Ba2 Cu2 O3 (C2/m) / DFT-r2SCAN / compression modulus 52 GPa
Al1 Pt2 Sr2 (Fdd2) / DFT-r2SCAN / compression modulus 68 GPa
Be2Br3Cl (Cm) / r2SCAN+rVV10 / compression modulus 12 GPa
Au1 P2 (Cmmm) / DFT-r2SCAN / compression modulus 95 GPa
Ir1 Lu3 O7 (P21/m) / DFT-r2SCAN / compression modulus 168 GPa
Co1 Ge2 Ir1 V2 (Pm) / DFT-r2SCAN / compression modulus 197 GPa
Ba1 Nb1 O6 V1 (P3) / DFT-r2SCAN / compression modulus 87 GPa
Bi1 In2 Sb1 (P-4m2) / r2SCAN+rVV10 / compression modulus 42 GPa
Ag2 Mg1 Sn1 Te4 (I-4) / r2SCAN+rVV10 / compression modulus 42 GPa
Pt3Ge4 (C2/m) / DFT-r2SCAN / compression modulus 129 GPa
TiNi2B4 (Immm) / DFT-r2SCAN / compression modulus 264 GPa
Np1 P4 S12 (I41/a) / DFT-r2SCAN / compression modulus 22 GPa